Calculations on an O–Li defect pair (O_N–Li_Al) in wurtzite aluminium nitride (space group No. 186) (charge 0, spin 1/2, about Cs symmetry, nucleus: N with 3 Al at 1.89 Å and 1 Li at 2.35 Å, with the most spin) with r2SCAN on HSE06 geometries (remark: in a test radical the isotropic part was over 25% off the all-electron value) yield an isotropic ¹⁴N hyperfine coupling a of 39.6 MHz and an axial ¹⁴N hyperfine coupling b (A∥ = a + 2b) of 31.8 MHz.